The etch step CF3I(g) → CF3 (on 1 Si) + I (on 1 Si) (CF3I breaking its C-I bond) on clean Si(111) (2×2) surface with adatoms and rest atoms (1.54 nm² cell) was studied in r²SCAN+rVV10 (remark: not checked against measurements), where its adsorption energy of the unreacted molecule (negative = exothermic) equals -0.55 eV and its product energy with respect to the separated reactants equals -3.17 eV.
Within RPBE//r²SCAN+rVV10, the reaction Zr-O-H* + Sn(NMe2)4 → Zr-O-Sn(NMe2)3* + HNMe2 (next cycle's ligand exchange; following O-H* + ZrCl4 → O-ZrCl3* + HCl and then O-ZrCl3* + H2O → O-ZrCl2(OH)* + HCl and then O-ZrCl2(OH)* + H2O → O-ZrCl(OH)2* + HCl and then O-ZrCl(OH)2* + H2O → O-Zr(OH)3* + HCl; the grafted Zr is bonded to one O and one OH of the surface) on α-cristobalite SiO2(101) with 4.9 single silanols per nm² (1.63 nm² cell) (remark: not checked against measurements) is found to have an energy of adsorption of the unreacted species (exothermic taken as negative) of 0.06 eV, a ΔE from infinitely separated reactants to infinitely separated products of 0.01 eV, an E(separated products) − E(separated reactants) at the best site found of -0.50 eV, a reaction energy from isolated reactants to adsorbed products (before desorption) of -0.25 eV and an energy required to desorb the gaseous product of 0.26 eV.
Within rev-vdW-DF2//r²SCAN+rVV10, the etch step (*Ge)(*GeH)2Ge• + HCl(g) → (*Ge)(*GeH)2GeCl + H(g) (the dangling bond taking Cl from HCl) on Ge(110), with one H on each top Ge atom (1.36 nm² cell) (remark: not checked against measurements) is found to have an adsorption energy of the unreacted molecule (negative = exothermic) of -0.22 eV and a ΔEr from isolated reactants to desorbed products of 0.94 eV.
The reaction SiH(NMe2)3 → SiH(NMe2)2* + NMe2* (dissociative adsorption) on bare β-Si3N4(0001) (1.50 nm² cell) was studied in RPBE//r²SCAN+rVV10 (remark: not checked against measurements), where its energy of adsorption of the unreacted species (exothermic taken as negative) equals -0.75 eV, its energy change on forming the product from the separated reactants equals -0.42 eV and its E_product − E_separated reactants at the lowest-energy site found equals -2.27 eV.